DFT results

r2SCAN+rVV10 gives SnCuP (space group P-62m) a density of states within about 0.2 eV of the Fermi energy of 0.176 states/eV per atom.

WC gives WRu2Ni (space group P4/mmm) (+2% uniaxial strain along [001]) a density of states within about 0.2 eV of the Fermi energy of 0.631 states/eV per atom and a mean Fermi speed of 4.350 10⁵ m/s.

r2SCAN gives Ta2Mo2C3 (space group R3m) a density of states within about 0.2 eV of the Fermi energy of 0.446 states/eV per atom.

HSE06 gives HfTiCu (space group I4mm) (-3% uniaxial strain along [100]) a density of states within about 0.2 eV of the Fermi energy of 0.342 states/eV per atom, a mean Fermi speed of 4.612 10⁵ m/s, a total energy per atom referenced to zero strain of 7.685 meV/atom and an applied uniaxial stress (σ > 0 for tension) of -5.069 GPa.

MS2 gives Sc2RuIn (space group P4/mmm) (at 1.5 GPa) a density of states within about 0.2 eV of the Fermi energy of 0.342 states/eV per atom and a mean Fermi speed of 5.717 10⁵ m/s.

AM05 gives Au2HgGeTe4 (space group I-42m) a density of states within about 0.2 eV of the Fermi energy of 0.150 states/eV per atom.

r2SCAN predicts that Sc6Ga2N (space group Fm-3m) has a density of states within about 0.2 eV of the Fermi energy of 0.916 states/eV per atom.

r2SCAN+rVV10 gives NbRuCo2 (space group P4/mmm) (+4.5% shear strain between [001] and [110]) a density of states within about 0.2 eV of the Fermi energy of 0.936 states/eV per atom, a mean Fermi speed of 3.467 10⁵ m/s, a total energy per atom referenced to zero strain of 14.05 meV/atom and a τ of 7.930 GPa.

MS2 predicts that TiHfSb (space group I4/mmm) has a density of states within about 0.2 eV of the Fermi energy of 0.955 states/eV per atom.

PBEsol predicts that ScAg2Si2 (space group I4/mmm) has a density of states within about 0.2 eV of the Fermi energy of 0.274 states/eV per atom, a Voigt–Reuss–Hill shear modulus of 41.76 GPa, a Young's modulus E in the Hill approximation of 111.9 GPa, a single-crystal elastic constant C11 of 146.7 GPa, a single-crystal elastic constant C12 of 96.56 GPa and a single-crystal elastic constant C13 of 93.94 GPa.

HSE06 predicts that Nb4Cu (space group Fmmm) (on the lattice of Nb4Au) has a density of states within about 0.2 eV of the Fermi energy of 0.770 states/eV per atom.

vdW-DF3-opt1 gives Hf3SSe4Te (space group P3m1) (-1% uniaxial strain along [11-20]) a density of states within about 0.2 eV of the Fermi energy of 0.185 states/eV per atom.

mBEEF gives CoPdCu2In (space group P3m1) (remark: not the ground state) a density of states within about 0.2 eV of the Fermi energy of 0.473 states/eV per atom, a spin polarisation of the electronic states near the Fermi level of -24.60 % and a largest local spin magnetic moment μ_spin of 1.933 μB.

HSE06 predicts that HgHf2Ti (space group P4/mmm) (remark: doubtful) has a density of states within about 0.2 eV of the Fermi energy of 0.661 states/eV per atom.

PBEsol gives ordered RuGa0.5Al0.5 (space group Fm-3m) (on the lattice of Co2GaAl) a density of states within about 0.2 eV of the Fermi energy of 0.658 states/eV per atom and a mean Fermi speed of 5.975 10⁵ m/s.

LDA+U+SOC predicts that Hg4SSe2Te (space group Cmmm) has a density of states within about 0.2 eV of the Fermi energy of 0.515 states/eV per atom.

HISS gives NiTa7 (space group P4/mmm) a density of states within about 0.2 eV of the Fermi energy of 0.605 states/eV per atom.

LDA gives HfFe5 (space group F-43m) (+2.4% uniaxial strain along [110]) a density of states within about 0.2 eV of the Fermi energy of 0.974 states/eV per atom, a spin polarisation of the electronic states near the Fermi level of -23.83 % and a largest local spin magnetic moment μ_spin of 2.769 μB.

LDA gives ScSn (space group Cmcm) a density of states within about 0.2 eV of the Fermi energy of 0.583 states/eV per atom and a mean Fermi speed of 4.260 10⁵ m/s.

HSEsol predicts that Ca2MgPd2 (space group Immm) (+1.6% biaxial strain in the (001) plane) has a density of states within about 0.2 eV of the Fermi energy of 0.352 states/eV per atom, a total energy per atom referenced to zero strain of 3.844 meV/atom and an average of the two in-plane principal stresses (tension taken as positive) of 1.792 GPa.

rSCAN predicts that Ti2Mo2CN3 (space group Imm2) has a density of states within about 0.2 eV of the Fermi energy of 0.562 states/eV per atom.

HSE06 predicts that CaAg2In (space group Fm-3m) has a density of states within about 0.2 eV of the Fermi energy of 0.347 states/eV per atom and a mean Fermi speed of 9.815 10⁵ m/s.

r2SCAN gives TaNi2Al (space group Fm-3m) a density of states within about 0.2 eV of the Fermi energy of 0.546 states/eV per atom and a mean Fermi speed of 3.882 10⁵ m/s.

WC gives SrPt3P (space group I4mm) a density of states within about 0.2 eV of the Fermi energy of 0.710 states/eV per atom.

PBEsol predicts that Y2GaSb4 (space group P-4m2) has a density of states within about 0.2 eV of the Fermi energy of 0.372 states/eV per atom, a Voigt–Reuss–Hill shear modulus of 28.25 GPa, a Young's modulus E in the Hill approximation of 73.03 GPa, a single-crystal elastic constant C11 of 106.5 GPa, a single-crystal elastic constant C12 of 57.71 GPa and a single-crystal elastic constant C13 of 45.89 GPa.

rSCAN predicts that Cu3Au-type TiIr3 (at 2 GPa) has a density of states within about 0.2 eV of the Fermi energy of 0.658 states/eV per atom and a mean Fermi speed of 4.878 10⁵ m/s.

SG4 gives AuCu3Li4 (space group P4/mmm) a density of states within about 0.2 eV of the Fermi energy of 0.286 states/eV per atom.

rev-vdW-DF2 predicts that CuHf2As3 (space group P-4m2) has a density of states within about 0.2 eV of the Fermi energy of 0.360 states/eV per atom.

SCAN+rVV10 gives W2B (space group I4/mcm) (+3% uniaxial strain along [100]) a density of states within about 0.2 eV of the Fermi energy of 0.532 states/eV per atom, a total energy per atom referenced to zero strain of 13.44 meV/atom and an applied uniaxial stress (σ > 0 for tension) of 11.60 GPa.

PBEsol predicts that ordered Hf0.5Zr0.5Ni2 (space group F-43m) has a density of states within about 0.2 eV of the Fermi energy of 0.852 states/eV per atom, a Voigt–Reuss–Hill shear modulus of 87.82 GPa, a Young's modulus E in the Hill approximation of 228.5 GPa, a single-crystal elastic constant C11 of 294.1 GPa, a single-crystal elastic constant C12 of 140.2 GPa and a single-crystal elastic constant C44 of 95.90 GPa.

SCAN predicts that L11 PtCu (+1.5% biaxial strain in the (11-20) plane) has a density of states within about 0.2 eV of the Fermi energy of 0.415 states/eV per atom and a mean Fermi speed of 7.666 10⁵ m/s.

optB86b-vdW predicts that AlNiP (space group P4/nmm) has a density of states within about 0.2 eV of the Fermi energy of 0.140 states/eV per atom.